Simulation summary

Rh (rhodium) (space group Fm$\bar{3}$m, cubic), kink in a step parallel to the [011] direction on the (100) facet, unreconstructed, from the vicinal (29 -5 3) surface with kinks 10.7 Å apart and terraces 9.7 Å wide / GGA-PBEsol (remark: the same calculation in r2SCAN+rVV10 missed its lab check; not converged with the slab's thickness or the k-mesh) / kink energy: 232 meV / inverse linear density of thermal kinks estimated at 25 °C with no kink–kink interaction: 1100 nm / inverse linear density of thermal kinks estimated at 200 °C with no kink–kink interaction: 40 nm / inverse linear density of thermal kinks estimated at 400 °C with no kink–kink interaction: 7.5 nm